First-principles data

| crystal | system | theory | remark | adsorption energy (negative if bound) [eV] |
|---|---|---|---|---|
| H2O adsorption on Si(100)-2×1 with a single Cl on each atom of every dimer | molecular adsorption, coverage 0.85 nm⁻² | rev-vdW-DF2//r2SCAN+rVV10 | not checked against measurements | -0.32 |
| HexSH adsorbed on β-Si3N4(0001) with 6.0 F and 6.0 NH per nm² | molecular adsorption, coverage 0.67 nm⁻² | ωB97M-V//r2SCAN+rVV10 | not checked against measurements | -0.71 |
| Ta(NtBu)(NEt2)3 adsorbed on hydroxylated monoclinic HfO2(-111), with 2.3 terminal OH, 2.3 bridging OH and 2.3 H2O per nm² | molecular adsorption, coverage 0.57 nm⁻² | r2SCAN+rVV10 | not checked against measurements | -1.35 |
| Ru(cymene)(chd) adsorbed on Ru(0001) precovered with 3.8 NH per nm² | 1.59 nm² cell, chd: 1,3-cyclohexadiene, cymene: p-cymene | optB88-vdW//rev-vdW-DF2 | the same calculation in rev-vdW-DF2 missed its lab check on clean surfaces | -1.34 |